{"compound": "Ge_Pt in PtSi(011) (Si-terminated, site depth 1.0 Å)", "system": "unit cell with b < a < c, Ge leaves the site during geometry optimization", "method": "rev-vdW-DF2", "remark": "this method missed its lab check on pure metals", "formation energy of substitutional Ge on the Pt site (referenced to the elemental solids) [eV]": 1.59, "E_seg (vs. equivalent site 4.0 Å deep, negative when this site is preferred) [eV]": -1.49}
{"compound": "amorphous indium gallium oxide with an atomic In:Ga ratio of 3:1", "system": "O atom (bonded to 3 In at 2.05 to 2.18 Å), melt-quench model no. 1, without defects", "method": "r2SCAN with semicore states", "remark": "such values missed their lab check; a learned potential made the glass", "¹⁷O QCC (C_Q) [MHz]": 5.96}
{"compound": "interstitial oxygen in amorphous indium gallium oxide (In:Ga = 1:2)", "system": "site forming a peroxide in charge state 0, one O bonded to Ga (1.95 Å) and In (2.20 Å), the other to Ga (2.02 Å) and In (2.17 Å)", "method": "HSE06", "remark": "a learned potential made the glass; not checked against measurements, and a related check on crystals missed; the RPA puts such levels lower in energy; one site in one model", "Ec − ε(0/2-) [eV]": 1.03}
{"compound": "neutral He atom interacting with a neutral Y atom in vacuum", "system": "lowest electronic state found, interaction energy divided by the bare nuclear Coulomb repulsion", "method": "scalar-relativistic r2SCAN", "remark": "not checked against measurements", "screening function at an interatomic distance of 1.3 Å": 0.00847, "screening function at an interatomic distance of 1.4 Å": 0.00612, "screening function at an interatomic distance of 1.5 Å": 0.00440, "screening function at an interatomic distance of 1.6 Å": 0.00316, "screening function at an interatomic distance of 1.8 Å": 0.00169, "screening function at an interatomic distance of 2 Å": 0.00102}
{"compound": "pristine Cu(111)", "system": "S atom (bonded to 2 C, and to Cu of the surface) of intact adsorbed thiophene, adsorbed at an areal density of 1.14/nm²", "method": "r2SCAN+rVV10", "S-C bond distance [Å]": 1.73, "interatomic distance of the S-Cu bond (adsorbate to substrate) [Å]": 2.42, "vertical offset Δz from the highest non-H atom of the pre-adsorption surface [Å]": 2.5}
{"compound": "the gas-phase ion-pair formation e⁻ + InH3(py) → InH2(py)⁺ + H⁻ + e⁻", "system": "py: pyridine", "method": "r2SCAN-D4//ωB97X-D3(BJ)", "remark": "not checked against measurements", "thermodynamic threshold (T = 0 K) [eV]": 7.65}
{"compound": "amorphous SiBCN network in which 8% of the atoms are hydrogen (simulation cell Si28B24N54C8H10)", "system": "reaction Si-N + H2 → Si-H + H-N of one molecule with one Si-N bond, at one 1.9 Å bond picked for a low product, with the attacked Si bonded to 3 N and 1 C, and the leaving N to 1 B and 2 Si at angles of 103° and 154° to the bond", "method": "r2SCAN on r2SCAN+rVV10 geometries", "remark": "barely checked against measurements; the glass is a bond-switching model; other bonds change too; this glass's gap and easiest reactions may be those of defects; probably about 0.2 eV too low, to judge by coupled cluster on molecules", "transition state energy ETS (referenced to the free gas and pristine glass) [eV]": 1.74, "activation energy relative to the molecule's lowest-energy state next to the bond [eV]": 0.08}
{"compound": "reaction Rh(acac)(CO)2* + O* → Rh(acac)(CO)* + CO2* on Rh(111)", "system": "acac: acetylacetonate", "method": "RPBE//rev-vdW-DF2", "remark": "the saddle is only one stage's, and another may be higher; DFT didn't follow the whole path", "activation energy relative to the separately adsorbed reactants [eV]": 1.32}